Computed values

[DFT (r2SCAN)] Sr3RuN3 in P63/m: mean Bader charge (Sr) = 1.38 e, mean Bader charge (Ru) = 0.58 e, mean Bader charge (N) = -1.50 e
[r2SCAN+rVV10] La8As4Se3S in R-3m: mean Bader charge (La) = 1.62 e, mean Bader charge (As) = -1.78 e, mean Bader charge (Se) = -1.45 e, mean Bader charge (S) = -1.50 e
[DFT (r2SCAN)] La3IrZn in Fmmm: mean Bader charge (La) = 1.04 e, mean Bader charge (Ir) = -1.90 e, mean Bader charge (Zn) = -1.23 e
[DFT (r2SCAN)] Mg4Pt3Au in R-3m: mean Bader charge (Mg) = 1.63 e, mean Bader charge (Pt) = -1.72 e, mean Bader charge (Au) = -1.38 e
[DFT (r2SCAN)] La4W3N10 in I4/mmm: mean Bader charge (La) = 1.97 e, mean Bader charge (W) = 2.64 e, mean Bader charge (N) = -1.58 e
[r2SCAN+U] MnV2(PO4)3 in C2/c: mean Bader charge (Mn) = 1.63 e, mean Bader charge (V) = 2.21 e, mean Bader charge (P) = 3.91 e, mean Bader charge (O) = -1.48 e
[r2SCAN+U] copper(II) hexafluorozirconate (CuZrF6) in I4/mmm: mean Bader charge (Cu) = 1.54 e, mean Bader charge (Zr) = 2.91 e, mean Bader charge (F) = -0.74 e
[DFT (r2SCAN)] FeIr3 in Pm-3m: mean Bader charge (Fe) = 0.91 e, mean Bader charge (Ir) = -0.30 e
[r2SCAN+rVV10] BiNiTe in P3m1: mean Bader charge (Bi) = 0.38 e, mean Bader charge (Ni) = -0.17 e, mean Bader charge (Te) = -0.22 e
[r2SCAN+rVV10] CaHgCl2 in R-3m: mean Bader charge (Ca) = 1.59 e, mean Bader charge (Hg) = 0.01 e, mean Bader charge (Cl) = -0.80 e
[DFT (r2SCAN)] Hf2CoSi2 in C2/m: mean Bader charge (Hf) = 1.47 e, mean Bader charge (Co) = -0.82 e, mean Bader charge (Si) = -1.06 e
[DFT (r2SCAN)] monoclinic MgB12C2: mean Bader charge (Mg) = 1.71 e, mean Bader charge (B) = 0.25 e, mean Bader charge (C) = -2.34 e
[DFT (r2SCAN)] sodium hemiphosphate (Na(H3PO4)(H2PO4)) in P21/c: mean Bader charge (Na) = 0.91 e, mean Bader charge (H) = 0.68 e, mean Bader charge (P) = 3.88 e, mean Bader charge (O) = -1.51 e
[r2SCAN+rVV10] KNbOBr4 in C2: mean Bader charge (K) = 0.84 e, mean Bader charge (Nb) = 2.43 e, mean Bader charge (O) = -1.05 e, mean Bader charge (Br) = -0.56 e
[DFT (r2SCAN)] YCoGa in Pnma: mean Bader charge (Y) = 1.56 e, mean Bader charge (Co) = -0.78 e, mean Bader charge (Ga) = -0.78 e
[DFT (r2SCAN)] Sc2Zn6Sn3 in P-62m: mean Bader charge (Sc) = 1.48 e, mean Bader charge (Zn) = -0.03 e, mean Bader charge (Sn) = -0.92 e